Calculated properties

## Ba7SrAu3 (Cm)
r2SCAN+rVV10 results
E$_{exf}$ per unit area: 33.8 meV/Å^2
energy cost per atom of exfoliating a layer: 228 meV/atom
interlayer binding energy for an energetically more favourable stacking: 34.8 meV/Å^2
monolayer density of states at the Fermi level: 0.94 per eV per atom
Φ$_{monolayer}$: 2.47 eV

## As$_{2}$Se$_{3}$ (P$\bar{3}$m1, #164)
r2SCAN+rVV10 results
E$_{exf}$ per unit area: 19.9 meV/Å^2
energy cost per atom of exfoliating a layer: 49 meV/atom
interlayer binding energy for an energetically more favourable stacking: 20.9 meV/Å^2
monolayer E$_{vac}$ − E$_{VBM}$: 5.49 eV

## TaS$_{2}$Br$_{2}$ (P$\bar{1}$, #2)
r2SCAN+rVV10 results
E$_{exf}$ per unit area: 14.4 meV/Å^2
energy cost per atom of exfoliating a layer: 54 meV/atom
monolayer E$_{vac}$ − E$_{VBM}$: 5.64 eV

## AgRe$_{2}$O$_{8}$ (P$\bar{1}$, #2)
r2SCAN+rVV10 results
E$_{exf}$ per unit area: 19.0 meV/Å^2
energy cost per atom of exfoliating a layer: 43 meV/atom
monolayer E$_{vac}$ − E$_{VBM}$: 8.49 eV

## SrVI$_{4}$ (C2/m, #12)
r2SCAN+U+rVV10 results
E$_{exf}$ per unit area: 11.4 meV/Å^2
energy cost per atom of exfoliating a layer: 65 meV/atom
monolayer E$_{vac}$ − E$_{VBM}$: 6.11 eV

## ZrNiBi (Cmcm)
r2SCAN+rVV10 results
E$_{exf}$ per unit area: 29.9 meV/Å^2
energy cost per atom of exfoliating a layer: 66 meV/atom
monolayer density of states at the Fermi level: 0.53 per eV per atom
Φ$_{monolayer}$: 4.28 eV
monolayer thickness excluding van der Waals radii: 6.78 Å

## cerium silver iodide CeAg₂I₈ (C2/m, no. 12)
r2SCAN+rVV10 results
E$_{exf}$ per unit area: 10.9 meV/Å^2
energy cost per atom of exfoliating a layer: 79 meV/atom
monolayer E$_{vac}$ − E$_{VBM}$: 6.41 eV

## Bi3SeCl7 (P3m1)
r2SCAN+rVV10 results
E$_{exf}$ per unit area: 10.4 meV/Å^2
energy cost per atom of exfoliating a layer: 53 meV/atom
interlayer binding energy for an energetically more favourable stacking: 11.1 meV/Å^2

## ScInSe$_{3}$ (Cmc2$_{1}$, #36)
r2SCAN+rVV10 results
E$_{exf}$ per unit area: 15.7 meV/Å^2
energy cost per atom of exfoliating a layer: 42 meV/atom
interlayer binding energy for an energetically more favourable stacking: 17.1 meV/Å^2
monolayer E$_{vac}$ − E$_{VBM}$: 6.56 eV

## CuVP$_{2}$S$_{6}$ (P1, #1)
r2SCAN+rVV10 results
E$_{exf}$ per unit area: 18.8 meV/Å^2
energy cost per atom of exfoliating a layer: 58 meV/atom
electrostatic potential step across the monolayer: 0.62 eV
net magnetisation M of the isolated layer: 2 μB per formula unit

## GaGeTe$_{3}$ (Cmc2$_{1}$, #36)
r2SCAN+rVV10 results
E$_{exf}$ per unit area: 18.5 meV/Å^2
energy cost per atom of exfoliating a layer: 52 meV/atom
monolayer density of states at the Fermi level: 0.49 per eV per atom
Φ$_{monolayer}$: 5.16 eV
monolayer thickness excluding van der Waals radii: 8.03 Å

## BaSrPt (P3m1, #156)
r2SCAN+rVV10 results
E$_{exf}$ per unit area: 36.7 meV/Å^2
energy cost per atom of exfoliating a layer: 209 meV/atom
interlayer binding energy for an energetically more favourable stacking: 37.4 meV/Å^2
monolayer density of states at the Fermi level: 0.82 per eV per atom
electrostatic potential step across the monolayer: 0.02 eV

## ScHCl (R$\bar{3}$m, #166)
r2SCAN+rVV10 results
E$_{exf}$ per unit area: 15.3 meV/Å^2
energy cost per atom of exfoliating a layer: 27 meV/atom
monolayer density of states at the Fermi level: 0.19 per eV per atom
monolayer band overlap: 0.36 eV
Φ$_{monolayer}$: 3.75 eV

## Zn2P2S6 (P-1)
r2SCAN+rVV10 results
E$_{exf}$ per unit area: 15.8 meV/Å^2
energy cost per atom of exfoliating a layer: 50 meV/atom
monolayer E$_{vac}$ − E$_{VBM}$: 6.70 eV
E$_{vac}$ − E$_{CBM}$ (monolayer): 3.24 eV

## Ba$_{2}$PdSn (R3m, #160)
r2SCAN+rVV10 results
E$_{exf}$ per unit area: 24.7 meV/Å^2
energy cost per atom of exfoliating a layer: 119 meV/atom
monolayer density of states at the Fermi level: 0.32 per eV per atom
Φ$_{monolayer}$: 2.39 eV
monolayer thickness excluding van der Waals radii: 4.04 Å

## SnSiO$_{3}$ (R$\bar{3}$, #148)
r2SCAN+rVV10 results
E$_{exf}$ per unit area: 16.8 meV/Å^2
energy cost per atom of exfoliating a layer: 32 meV/atom
monolayer E$_{vac}$ − E$_{VBM}$: 6.00 eV

## Sn$_{2}$Te$_{5}$ (C2/m, #12)
r2SCAN+rVV10 results
E$_{exf}$ per unit area: 24.3 meV/Å^2
energy cost per atom of exfoliating a layer: 144 meV/atom
monolayer E$_{vac}$ − E$_{VBM}$: 4.80 eV
E$_{vac}$ − E$_{CBM}$ (monolayer): 3.67 eV

## EuUI$_{6}$ (C2/c, #15)
r2SCAN+rVV10 results
E$_{exf}$ per unit area: 10.6 meV/Å^2
energy cost per atom of exfoliating a layer: 68 meV/atom
interlayer binding energy for an energetically more favourable stacking: 11.2 meV/Å^2

## In$_{2}$ZrF$_{6}$ (P$\bar{3}$m1, #164)
r2SCAN+rVV10 results
E$_{exf}$ per unit area: 17.8 meV/Å^2
energy cost per atom of exfoliating a layer: 56 meV/atom
monolayer E$_{vac}$ − E$_{VBM}$: 6.24 eV
E$_{vac}$ − E$_{CBM}$ (monolayer): 1.98 eV
monolayer thickness excluding van der Waals radii: 5.45 Å

## Tl$_{2}$NiI$_{4}$Br$_{2}$ (C2/m, #12)
r2SCAN+U+rVV10 results
E$_{exf}$ per unit area: 18.8 meV/Å^2
energy cost per atom of exfoliating a layer: 91 meV/atom
monolayer E$_{vac}$ − E$_{VBM}$: 5.53 eV

## HfSnS$_{4}$ (C2/m, #12)
r2SCAN+rVV10 results
E$_{exf}$ per unit area: 16.5 meV/Å^2
energy cost per atom of exfoliating a layer: 64 meV/atom
monolayer E$_{vac}$ − E$_{VBM}$: 6.92 eV

## SbTeCl (P3m1, #156)
r2SCAN+rVV10 results
E$_{exf}$ per unit area: 18.5 meV/Å^2
energy cost per atom of exfoliating a layer: 92 meV/atom
electrostatic potential step across the monolayer: 1.24 eV
monolayer thickness excluding van der Waals radii: 3.32 Å

## TaS$_{2}$ (R3m, #160), layer: kind 2 of 2
r2SCAN+rVV10 results
E$_{exf}$ per unit area: 24.3 meV/Å^2
energy cost per atom of exfoliating a layer: 78 meV/atom
monolayer density of states at the Fermi level: 0.58 per eV per atom
Φ$_{monolayer}$: 5.94 eV
net magnetisation M of the isolated layer: 0.70 μB per formula unit

## SnBS3 (P21/c)
r2SCAN+rVV10 results
E$_{exf}$ per unit area: 19.6 meV/Å^2
energy cost per atom of exfoliating a layer: 77 meV/atom
monolayer E$_{vac}$ − E$_{VBM}$: 5.91 eV

## Cu2TiF8 (C2/m)
r2SCAN+rVV10 results
E$_{exf}$ per unit area: 24.4 meV/Å^2
energy cost per atom of exfoliating a layer: 82 meV/atom
interlayer binding energy without relaxation of the isolated layer: 29.8 meV/Å^2
monolayer E$_{vac}$ − E$_{VBM}$: 8.14 eV

## PtSn$_{3}$S$_{8}$ (R$\bar{3}$m, #166)
r2SCAN+rVV10 results
E$_{exf}$ per unit area: 15.8 meV/Å^2
energy cost per atom of exfoliating a layer: 60 meV/atom
interlayer binding energy for an energetically more favourable stacking: 17.7 meV/Å^2

## Ca2PtAl (R3m)
r2SCAN+rVV10 results
E$_{exf}$ per unit area: 42.9 meV/Å^2
energy cost per atom of exfoliating a layer: 170 meV/atom
monolayer density of states at the Fermi level: 0.70 per eV per atom
Φ$_{monolayer}$: 2.62 eV
monolayer thickness excluding van der Waals radii: 3.62 Å

## SnP$_{2}$O$_{6}$F$_{2}$ (P$\bar{3}$, #147)
r2SCAN+rVV10 results
E$_{exf}$ per unit area: 13.3 meV/Å^2
energy cost per atom of exfoliating a layer: 26 meV/atom
monolayer E$_{vac}$ − E$_{VBM}$: 8.97 eV

## V$_{3}$O$_{2}$Te$_{4}$ (C2/m, #12)
r2SCAN+rVV10 results
E$_{exf}$ per unit area: 14.8 meV/Å^2
energy cost per atom of exfoliating a layer: 51 meV/atom
monolayer density of states at the Fermi level: 0.36 per eV per atom
Φ$_{monolayer}$: 5.24 eV
net magnetisation M of the isolated layer: 5.5 μB per formula unit

## Ba$_{2}$Ni$_{2}$Si (R$\bar{3}$m, #166)
r2SCAN+rVV10 results
E$_{exf}$ per unit area: 52.1 meV/Å^2
energy cost per atom of exfoliating a layer: 148 meV/atom
monolayer density of states at the Fermi level: 0.77 per eV per atom
Φ$_{monolayer}$: 2.95 eV
net magnetisation M of the isolated layer: 0.87 μB per formula unit

## HfP$_{2}$S$_{6}$ (R3, #146)
r2SCAN+rVV10 results
E$_{exf}$ per unit area: 14.9 meV/Å^2
energy cost per atom of exfoliating a layer: 53 meV/atom
monolayer E$_{vac}$ − E$_{VBM}$: 6.77 eV

## HgAs$_{2}$ (C2/m, #12)
r2SCAN+rVV10 results
E$_{exf}$ per unit area: 32.1 meV/Å^2
energy cost per atom of exfoliating a layer: 223 meV/atom
monolayer E$_{vac}$ − E$_{VBM}$: 4.93 eV